- Si, substitutional Cu (Cu_{Si}), charge 0, spin 1/2, about Cs symmetry, nucleus: Cu with 4 Si at 2.28 to 2.37 Å, part of the defect, 2.37 Å from the atom with the most spin: r2SCAN on HSE06 geometries (remark: not the lowest state that a search found; not HSE06's ground state; may be spin-contaminated; sensitive to the k-mesh) net spin on the atom (in its Voronoi cell) 0.171 electrons